Simulation summary

Task: estimate the r2SCAN result for a vanadium dopant on a titanium site in Ba2ZrTiO6 in Fm-3m (1/4 substitution).
Answer: total magnetization of the cell 1 Bohr magnetons and maximum local spin moment 0.850 Bohr magnetons

Q: What does vdW-DF2 give for a neutral Cu interstitial in HgNO3I in Pnma (48-atom cell)?
A: The total magnetization of the cell is 1 Bohr magnetons and the maximum local spin moment is 0.306 Bohr magnetons.

Task: estimate the WC result for a bromine dopant on a sulfur site (next to 1 Mg and 3 Y) in Mg2Y3CrS8 in R-3m (1/16 substitution).
Answer: total magnetization of the cell 7 Bohr magnetons and maximum local spin moment 3.498 Bohr magnetons

Q: What does PBEsol give for a selenium dopant on a chlorine site in Na3CrCl6 in P-31c (1/24 substitution)?
A: The total magnetization of the cell is 11 Bohr magnetons and the maximum local spin moment is 2.746 Bohr magnetons.